Calculations on Sc substituting for Ti in TiCoNiSi3 [R3m] (under -1% of biaxial strain in the (0001) plane (on the ordered crystal's own axes), 1 in 4) with LAK (remark: doubtful: it includes the strain energy of another functional's geometry) yield a ΔE_sub of 0.75 eV.

Calculations on a Mo atom occupying a W lattice site in W2B (ditungsten boride) [I4/mcm, No. 140] (doped at 1 in 16, biaxially strained by -2% in the (001) plane) with DFT-PBE yield a ΔE_sub of -0.14 eV.

Calculations on a Si atom occupying a Ge lattice site in phenacite-type germanium(IV) nitride (1 in every 12 substituted) with DFT-PBE yield a ΔE_sub of -2.39 eV.

Calculations on Ti substituting for In in YInN2 [P4/mmm] (1 in 8) with DFT-PBE yield a ΔE_sub of -3.48 eV.